Simulation summary

Task: estimate the DFT (PBE) result for PtFe2 in C2/m.
Answer: density 12.66 g/cm^3, mean nearest-neighbour (NN) spacing 2.559 Å, unit cell dimension a 11.43 Å, lattice parameter b 2.700 Å, c-axis lattice parameter 5.348 Å and angle β between the conventional lattice vectors a and c 102.8 deg

Task: estimate the DFT (PBEsol) result for NbTiN2Br2 in No. 187.
Answer: density 5.143 g/cm^3, mean nearest-neighbour (NN) spacing 2.156 Å, unit cell dimension a 3.346 Å, c-axis lattice parameter 10.95 Å and mean distance between the titanium site and the 6 closest atoms 2.565 Å

Q: What does DFT (PBEsol) give for HfZrCuAl in No. 216?
A: The density is 8.451 g/cm^3, the mean nearest-neighbour (NN) spacing is 2.843 Å, the unit cell dimension a is 6.567 Å and the mean distance between the copper site and the 8 closest atoms is 2.843 Å.

Q: What does DFT (PBE) give for PbTa2O6 in No. 146?
A: The density is 8.720 g/cm^3, the mean nearest-neighbour (NN) spacing is 2.037 Å, the unit cell dimension a is 10.70 Å, the c-axis lattice parameter is 11.50 Å and the mean distance between the tantalum site and the 6 closest atoms is 2.002 Å.

Q: What does DFT (PBEsol) give for HfNbTi2O8 in No. 89 (remark: doubtful: the cells may differ in a second way, such as a distortion that only some of them made, so their differences needn't come from the stated change)?
A: The density is 6.793 g/cm^3, the mean nearest-neighbour (NN) spacing is 1.924 Å, the smallest first-neighbour distance of niobium is 2.138 Å and the first-shell Nb bond distance (max.) is 2.138 Å.

Q: What does DFT (PBEsol) give for CaAlGe in No. 187?
A: The density is 3.479 g/cm^3, the mean nearest-neighbour (NN) spacing is 2.712 Å, the unit cell dimension a is 4.226 Å, the c-axis lattice parameter is 4.311 Å and the mean distance between the calcium site and the 12 closest atoms is 3.256 Å.

In experiments on Ca2MgH4As2O10 (P-1), the density is 3.5 g/cm³ (talmessite).
Task: estimate the DFT (PBEsol) result for Ca2MgH4As2O10 in No. 2.
Answer: density 3.507 g/cm^3, mean nearest-neighbour (NN) spacing 1.558 Å, unit cell dimension a 5.565 Å, lattice parameter b 5.890 Å, c-axis lattice parameter 6.995 Å and mean distance between the arsenic site and the 4 closest atoms 1.716 Å

Q: What does DFT (PBE) give for AlInN2 in R-3m?
A: The density is 6.577 g/cm^3, the mean nearest-neighbour (NN) spacing is 2.158 Å, the unit cell dimension a is 3.103 Å, the c-axis lattice parameter is 15.43 Å and the mean distance between the aluminum site and the 6 closest atoms is 2.106 Å.